Simulation summary

r2SCAN+rVV10 gives CaAg2HgCl6 (R-3) an E$_{f}$ of -1.32 eV/atom. DFT (r2SCAN) predicts that monoclinic MgBeF$_{4}$ (C2/m) has an E$_{f}$ of -3.59 eV/atom. DFT (r2SCAN) predicts that Li2NiSi (F-43m) has an E$_{f}$ of -0.34 eV/atom. hybrid DFT (HSE06) predicts that tetragonal BeIn$_{2}$O$_{4}$ (I4/mmm) has an E$_{f}$ of -1.50 eV/atom. r2SCAN+rVV10 gives tetragonal Lu$_{2}$Ni$_{2}$Pb (I4$_{1}$/amd) an E$_{f}$ of -0.52 eV/atom. r2SCAN+rVV10 predicts that rhombohedral K$_{2}$Na$_{2}$BeP$_{2}$ (R$\bar{3}$m) has an E$_{f}$ of -0.47 eV/atom. DFT (PBEsol) gives wolframite-type scandium niobate an E$_{f}$ of -3.15 eV/atom. DFT (r2SCAN) predicts that hexagonal CaThNi$_{8}$B$_{2}$ (P6/mmm) has an E$_{f}$ of -0.43 eV/atom.